Compound & Space group & System & Method & Remark & Ionization potential [eV] \\
\hline
Mg2GeSe4 & I-42m & (101) surface, 15.7 Å film & TASK & - & 6.53 \\
Br2FY & P6_3/mmc, no. 194 & 2D sheet, 1 layer & N12 & - & 7.29 \\
CdGa4Bi4S & R3m & (010) surface, 8.9 Å film & r²SCAN & - & 4.51 \\
rock-salt lead polonide & - & (001) surface, 13.1 Å film & TASK & - & 4.52 \\
ZnTiO3 & P-1 & (100) surface, 9.9 Å film & LDA & - & 6.90 \\
ordered MoS0.5Se1.5 & - & Te incorporated on the Se sublattice (TeSe) (site 2 of 3) in a sheet, 1 in 18 & HISS+SOC & doubtful & 6.14 \\
FrLuS2 & P63/mmc & (11-20) surface, 9.9 Å film & PBEsol & - & 3.89 \\
Cd2HgSSe2 & Cmc2_1, no. 36 & (100) surface, 12.8 Å film & MS1 & - & 5.71 \\
Cd4S4TeZn & Imm2, no. 44 & (010) surface, 8.3 Å film & PBEsol & - & 5.14 \\
H4MgSr & Cmc2_1, no. 36 & (010) surface, 19.9 Å film & HSE06 & - & 5.45 \\
Al2InNP2 & I-4m2, no. 119 & (100) surface, 5.6 Å film & HSE06 & - & 5.01 \\
Al4N3P & P3m1, no. 156 & (11-20) surface, 4.9 Å film & PBEsol & - & 5.12 \\
BaScAgS2Se & Cmcm & (110) surface, 11.5 Å film & MS-B86bl & - & 4.42 \\
AgFrS & Cmcm, no. 63 & (010) surface, 13.7 Å film & mTASK & - & 3.32 \\
BiIn2P & I-42d, no. 122 & (110) surface, 6.7 Å film & r²SCAN & - & 4.71 \\
In2S3 & R-3c & (11-20) surface, 6.6 Å film & optPBE-vdW & - & 6.32 \\
Cs2PbF6 & P-3m1 & (10-10) surface, 11.1 Å film & HSE06 & - & 8.79 \\
Al2O3 & P63/mmc & (10-10) surface, 5.2 Å film & sX-LDA & - & 7.91 \\
CdK2S4Sn & C2, no. 5 & (100) surface, 14.2 Å film & HSE06 & - & 6.35 \\
Cs5HF4 & I4/m & (110) surface, 13.4 Å film & HSE06 & - & 3.73 \\
HfSe3Sn & P2_1/m, no. 11 & 2D sheet, 1 layer & LDA & - & 5.30 \\
Ca2CdI6 & C2/m & sheet, 3 layers & rVV10 & - & 6.59 \\
SSeZr & P2/m, no. 10 & 2D sheet, 2 layers & vdW-DF & - & 5.92 \\
Cu2Li2S4Ti & I-42m, no. 121 & (001) surface, 5.6 Å film & HISS & - & 4.79 \\